First-principles data

In experiments on Mg2GeO4 (spinel, Fd-3m), the optical gap is 5.1 eV (film, spectroscopic ellipsometry). DFT-LDA predicts that a neutral Ge vacancy in Mg2GeO4 in Fd-3m (28-atom cell) (remark: doubtful: the cell, or its vacuum, may be too small for this result) has a theoretical widest gap near the Fermi level of 1.912 eV.
DFT (PBEsol) predicts that neutral V(Ba) (site 1 of 2) in barium hafnium lead oxide (Ba3HfPb2O9) in P4/mmm, tetragonal (30-site supercell, all Δμ = 0 relative to the elemental phases) has a formation energy of 9.00 eV.
DFT-LDA predicts that a (10-10)-oriented surface of manganese nickel sulfide (MnNiS2) in R-3m, rhombohedral (d_slab = 5.8 Å) (remark: doubtful) has a net magnetic moment of 0.29 μB/atom.
PBE+D3(BJ) predicts that an isolated sheet of PbHgSeTe in P6_3mc, hexagonal (number of layers: 1) (remark: doubtful) has an ionization energy of 5.73 eV.
DFT (PBE) gives titanium vanadium oxide (TiVO4) in Pmn2_1, orthorhombic a density of states within about 0.4 eV of the Fermi level of 0.330 states/eV per atom, a spin polarisation near the Fermi level of 93.66 % and a largest spin moment on one atom of 1.108 μB.
DFT-LDA gives a sheet of ZnGeBr6 in R3 (2 layers) a theoretical smallest direct gap of 1.301 eV.
DFT (PBEsol) predicts that neutral V(O) (next to 1 Mg and 3 Ti) in magnesium titanium oxide (Mg2Ti3O8) in P6_3mc, hexagonal (supercell of 26 atoms) has a mean outward shift of the defect site's first shell of neighbours of -0.013 Å and a largest shift of a host atom of 0.145 Å.
LAK gives ordered Ta0.5Nb0.5P in Pc, monoclinic a formation energy of -1.00 eV/atom.
RPBE gives mercury magnesium selenide (HgMg2Se3) in Imm2, orthorhombic a volume of 29.6 Å³/atom.
DFT (PBEsol) predicts that an isolated sheet of ordered Ta0.5Nb0.5S2 has a density of states within about 0.4 eV of the Fermi level of 0.485 states/eV per atom.
DFT (PBEsol) predicts that the (110) surface of zinc-blende AlAs in F-43m (10.0 Å film) has a surface energy of 0.82 J/m2.
PET-OMat-S (machine-learned potential) gives CSi3 (100) in Fmm2, orthorhombic (d_slab = 10.2 Å) a surface energy of 1.16 J/m2.